First-principles data

r2SCAN+rVV10 run on one Cl atom on free-standing monolayer h-BN with a single B vacancy whose 3 rim atoms are replaced by O, at the transition state for passing through (remark: bonds of the sheet break open) finished: guest harmonic frequency ω (highest mode, sheet held rigid) = 500 cm^-1, 2nd highest harmonic normal-mode frequency of the guest with all host atoms fixed = 359 cm^-1
r2SCAN+rVV10 run on one Si atom on free-standing monolayer 1H-WS2 with two S vacancies, one in each face and as close as they can be, at the transition state for passing through (remark: bonds of the sheet break open) finished: guest harmonic frequency ω (highest mode, sheet held rigid) = 525 cm^-1, 2nd highest harmonic normal-mode frequency of the guest with all host atoms fixed = 524 cm^-1, harmonic wavenumber of the guest with the sheet held still, 3rd highest mode, negative if imaginary = -333 cm^-1
r2SCAN+rVV10 run on one NO molecule on free-standing monolayer h-BN with a ten-atom, two-ring pore whose 8 edge atoms are each terminated by one H, defect relaxes to a structure with nonequivalent sides, one referred to as upper, at the TS for threading through finished: guest harmonic frequency ω (highest mode, sheet held rigid) = 1948 cm^-1, 2nd highest harmonic normal-mode frequency of the guest with all host atoms fixed = 139 cm^-1, 3rd highest guest harmonic frequency in the rigid-membrane approximation = 104 cm^-1
r2SCAN+rVV10 run on one oxygen atom on free-standing monolayer hexagonal BN with a four-atom pore made by removing one N and its three neighbours, at the transition state for permeation (remark: bonds of the sheet break open; within the noise) finished: harmonic wavenumber of the guest with the sheet held still, 3rd highest mode, negative if imaginary = -97 cm^-1